Computed values

[MACE-MPA-0 (machine-learned potential)] Ag2CdSiSe3Te in Cm (remark: without LO-TO splitting): highest phonon wavenumber at q = 0 (without LO–TO splitting) = 350 cm⁻¹
[DFT-r2SCAN] SrYAuS₃ in Cmcm (remark: without LO-TO splitting): highest phonon wavenumber at q = 0 (without LO–TO splitting) = 306 cm⁻¹
[PET-MAD-S 1.6 (machine-learned potential)] ordered Mg₀.₄Zn₀.₆S₀.₂Te₀.₈ in R3m (remark: without LO-TO splitting): highest phonon wavenumber at q = 0 (without LO–TO splitting) = 316 cm⁻¹
[SevenNet-l3i5+D3(BJ) (machine-learned potential)] lead aluminate in P2₁/m (remark: without LO-TO splitting): highest phonon wavenumber at q = 0 (without LO–TO splitting) = 724 cm⁻¹
[PET-OMAD-S (machine-learned potential)] TiTa2GeC4 in R3m (remark: without LO-TO splitting): highest phonon wavenumber at q = 0 (without LO–TO splitting) = 707 cm⁻¹
[DFT-PBEsol] TiCu2Al in P63/mmc (remark: without LO-TO splitting): highest phonon wavenumber at q = 0 (without LO–TO splitting) = 357 cm⁻¹
[DFT-PBEsol] indium bismuthide in P4/nmm, +1.5% (100) biaxial strain (remark: without LO-TO splitting): highest phonon wavenumber at q = 0 (without LO–TO splitting) = 119 cm⁻¹
[SevenNet-l3i5 (machine-learned potential)] Rh2Cu7 in Fmmm (remark: without LO-TO splitting): highest phonon wavenumber at q = 0 (without LO–TO splitting) = 237 cm⁻¹
[MACE-MPA-0 (machine-learned potential)] Cr₃Ir₇ in C2/m (remark: without LO-TO splitting): highest phonon wavenumber at q = 0 (without LO–TO splitting) = 216 cm⁻¹
[DFT-PBEsol] Zn4NiCuGa2 in P4/mmm (remark: without LO-TO splitting): highest phonon wavenumber at q = 0 (without LO–TO splitting) = 239 cm⁻¹
[DFT-HSE06] V₂NbCu₃ in P4/mmm (remark: without LO-TO splitting): highest phonon wavenumber at q = 0 (without LO–TO splitting) = 271 cm⁻¹
[PET-MAD-S 1.6 (machine-learned potential)] Pb2Cd2SeTe3 in I4/mmm (remark: without LO-TO splitting): highest phonon wavenumber at q = 0 (without LO–TO splitting) = 120 cm⁻¹
[PET-OMat-S (machine-learned potential)] TaNi₆Cd in P4/mmm (remark: without LO-TO splitting): highest phonon wavenumber at q = 0 (without LO–TO splitting) = 249 cm⁻¹
[DFT-HSE06] Ti4NbN4 in I4/m (remark: without LO-TO splitting): highest phonon wavenumber at q = 0 (without LO–TO splitting) = 614 cm⁻¹
[PET-OMat-S (machine-learned potential)] ordered Mg₀.₈Hg₀.₂Se in I4/mmm (remark: without LO-TO splitting): highest phonon wavenumber at q = 0 (without LO–TO splitting) = 244 cm⁻¹
[DFT-PBEsol] ordered Hf₀.₅Zr₀.₅O₂ in I4₁/a, +1% (001) biaxial strain (remark: without LO-TO splitting): highest phonon wavenumber at q = 0 (without LO–TO splitting) = 683 cm⁻¹
[PET-OMat-S (machine-learned potential)] La₄AsS₃ in R3̄m (remark: without LO-TO splitting): highest phonon wavenumber at q = 0 (without LO–TO splitting) = 248 cm⁻¹
[PET-OMat-S (machine-learned potential)] Mn₂HgC in R3̄m (remark: without LO-TO splitting): highest phonon wavenumber at q = 0 (without LO–TO splitting) = 598 cm⁻¹
[DFT-PBEsol] HgZn₆Se₇ in R3m (remark: without LO-TO splitting): highest phonon wavenumber at q = 0 (without LO–TO splitting) = 240 cm⁻¹
[PET-MAD-S 1.6 (machine-learned potential)] Au₄AgGa in Cmmm (remark: without LO-TO splitting): highest phonon wavenumber at q = 0 (without LO–TO splitting) = 155 cm⁻¹
[r2SCAN+D3(BJ)] C8H18N2O4 in C2/m, at 1 GPa (remark: without LO-TO splitting): highest phonon wavenumber at q = 0 (without LO–TO splitting) = 3148 cm⁻¹
[PET-OMAD-S (machine-learned potential)] tetraindium triselenide in R3̄m (remark: without LO-TO splitting): highest phonon wavenumber at q = 0 (without LO–TO splitting) = 134 cm⁻¹
[DFT-PBEsol] ordered Ba₀.₅Sr₀.₅PbTe₂ in P2/m (remark: without LO-TO splitting): highest phonon wavenumber at q = 0 (without LO–TO splitting) = 121 cm⁻¹
[PET-MAD-S 1.6 (machine-learned potential)] ordered Mg₀.₈Zn₀.₂Te in R3̄m (remark: without LO-TO splitting): highest phonon wavenumber at q = 0 (without LO–TO splitting) = 272 cm⁻¹